{"formula": "monoclinic NiV₂Se₆", "sg": "C2/m, No. 12", "case": "Sn atom occupying a vanadium lattice site (Sn_V), sublattice concentration 1/6", "xc": "PET-MAD-S 1.6 (machine-learned potential)", "remark": "doubtful: it includes the strain energy of another functional's geometry", "substitutional energy [eV]": 2.95}
{"formula": "Y2Ru2BSi2", "sg": "C2/m", "case": "Cl substituting for B, 1 in 4", "xc": "r²SCAN+D3(BJ)-ATM", "substitutional energy [eV]": 0.90}
{"formula": "trigonal Ni₂In₃", "sg": "P3̄m1, No. 164", "case": "Au atom occupying a Ni lattice site (Au_Ni), sublattice concentration 1/12", "xc": "MACE-MPA-0 (machine-learned potential)", "substitutional energy [eV]": 0.28}
{"formula": "rhombohedral Sc₂AuAl₃", "sg": "R3̄m, No. 166", "case": "Ag atom occupying an Au lattice site (Ag_Au), sublattice concentration 1/8", "xc": "r²SCAN", "substitutional energy [eV]": 1.10}
{"formula": "SiN2", "sg": "Pa-3", "case": "Sn substituting for Si, 1 in 16", "xc": "GGA-PBEsol", "substitutional energy [eV]": 4.81}
{"formula": "monoclinic Ti₃Nb₂C₄", "sg": "C2/m, No. 12", "case": "N atom occupying a C lattice site (N_C) (next to 1 Nb and 5 Ti), sublattice concentration 1/12", "xc": "MACE-MPA-0 (machine-learned potential)", "substitutional energy [eV]": -1.60}
{"formula": "tetragonal NbPd₅Ag₂", "sg": "I4/mmm, No. 139", "case": "In atom occupying a Pd lattice site (In_Pd) (next to 4 Ag, 2 Nb and 6 Pd), sublattice concentration 1/20", "xc": "PET-MAD-S 1.6 (machine-learned potential)", "substitutional energy [eV]": 0.23}
{"formula": "monoclinic YScPt₂", "sg": "P2₁/m, No. 11", "case": "Ta atom occupying an Y lattice site (Ta_Y), sublattice concentration 1/8", "xc": "r²SCAN+SOC", "remark": "doubtful: it includes the strain energy of another functional's geometry", "substitutional energy [eV]": 1.83}
{"formula": "Fr2AlSb2", "sg": "C2/c", "case": "Pb substituting for Al, 1 in 6", "xc": "PET-MAD-S 1.6 (machine-learned potential)", "substitutional energy [eV]": 0.42}
{"formula": "Rb2LiAsO4", "sg": "P21", "case": "Sr substituting for Rb (7-fold site), 1 in 8", "xc": "r²SCAN", "remark": "doubtful: two programs disagree under PBEsol", "substitutional energy [eV]": -0.11}
{"formula": "orthorhombic Cd₂SnO₄", "sg": "Pbam, No. 55", "case": "Co atom occupying a Cd lattice site (Co_Cd), sublattice concentration 1/8", "xc": "HSE", "remark": "doubtful: it includes the strain energy of another functional's geometry", "substitutional energy [eV]": -0.44}
{"formula": "cotunnite HfO₂", "sg": "Pnma, No. 62", "case": "Si atom occupying a Hf lattice site (Si_Hf), sublattice concentration 1/16", "xc": "AM05", "remark": "doubtful: it includes the strain energy of another functional's geometry", "substitutional energy [eV]": 4.27}
{"formula": "monoclinic TlAuSe", "sg": "C2/m, No. 12", "case": "Sb atom occupying a Se lattice site (Sb_Se), sublattice concentration 1/12", "xc": "PET-OMat-S (machine-learned potential)", "remark": "doubtful: it relaxed to a cell whose proportions differ from the given one's by over 8%", "substitutional energy [eV]": 1.10}
{"formula": "tetragonal Sr₂AgGa₃Al₄", "sg": "P4̄m2, No. 115", "case": "Li atom occupying an Ag lattice site (Li_Ag), sublattice concentration 1/4", "xc": "PET-OMAD-S (machine-learned potential)", "substitutional energy [eV]": 0.17}
{"formula": "α-Ta₂C", "sg": "P3̄m1, No. 164", "case": "La atom occupying a Ta lattice site (La_Ta), sublattice concentration 1/18", "xc": "r²SCAN", "substitutional energy [eV]": 4.71}
{"formula": "monoclinic Y₃Pt₂Ni", "sg": "P2₁/m, No. 11", "case": "Sc atom occupying an Y lattice site (Sc_Y) (next to 1 Ni and 6 Pt), sublattice concentration 1/12", "xc": "PET-OMat-S (machine-learned potential)", "substitutional energy [eV]": 0.18}
{"formula": "cubic NiSi₂", "sg": "Fm3̄m, No. 225", "case": "Ag atom occupying a Si lattice site (Ag_Si), sublattice concentration 1/16", "xc": "DFT-LDA", "remark": "doubtful: it includes the strain energy of another functional's geometry", "substitutional energy [eV]": 0.62}
{"formula": "C40 CrSi₂", "sg": "P6₂22, No. 180", "case": "Ir atom occupying a Cr lattice site (Ir_Cr), sublattice concentration 1/9", "xc": "GGA-PBEsol", "substitutional energy [eV]": 1.89}
{"formula": "TiGeO4", "sg": "Pmmm", "case": "Hf substituting for Ti (site 1 of 2), 1 in 8", "xc": "PET-OMat-S (machine-learned potential)", "substitutional energy [eV]": -1.06}
{"formula": "tetragonal CuHg₂BSe₄", "sg": "I4̄, No. 82", "case": "Al atom occupying a B lattice site (Al_B), sublattice concentration 1/5", "xc": "PBEsol+D3(BJ)", "remark": "doubtful: it includes the strain energy of another functional's geometry", "substitutional energy [eV]": -1.64}
{"formula": "V2Sn2S5Se3", "sg": "Pm", "case": "As substituting for Se (site 2 of 3), 1 in 6", "xc": "PET-OMat-S (machine-learned potential)", "remark": "doubtful: it includes the strain energy of another functional's geometry", "substitutional energy [eV]": 0.93}
{"formula": "A15 V₃Pt", "case": "Cr atom occupying a Pt lattice site (Cr_Pt), sublattice concentration 1/8", "xc": "vdW-DF2", "substitutional energy [eV]": 0.70}
{"formula": "Z-phase NbCrN", "case": "W atom occupying a Cr lattice site (W_Cr), sublattice concentration 1/8", "xc": "vdW-DF2", "remark": "doubtful: it includes the strain energy of another functional's geometry", "substitutional energy [eV]": 0.28}
{"formula": "γ-InSe", "sg": "R3m", "case": "Cu substituting for Se (site 1 of 2), 1 in 14", "xc": "DFT-LDA", "remark": "doubtful: it includes the strain energy of another functional's geometry", "substitutional energy [eV]": 3.03}